Calculated properties

We ran HSE06 on tetragonal Cd<sub>2</sub>SnGeAs<sub>4</sub> (I-42m, no. 121) and found that its ΔE<sub>f</sub> is -0.14 eV per atom.
We ran SG4 on hexagonal SrPd<sub>2</sub>Al<sub>3</sub> (P6/mmm, no. 191) and found that its ΔE<sub>f</sub> is -0.66 eV per atom.
When trigonal Y<sub>2</sub>HfP<sub>3</sub> (P-3m1, no. 164) is calculated with HSE06, the ΔE<sub>f</sub> is -1.72 eV per atom.
We ran r2SCAN on tetragonal LaTi<sub>2</sub>Zn (P4mm, no. 99) and found that its ΔE<sub>f</sub> is 0.01 eV per atom.